Task: estimate the r²SCAN result for monoclinic Ag2ZnSiO4 [P2_1/c].
Answer: theoretical band gap 1.04 eV

Q: What does r²SCAN give for the (10-12) trigonal Sc4Se3S surface [P-3m1]?
A: The surface energy is 0.98 J/m².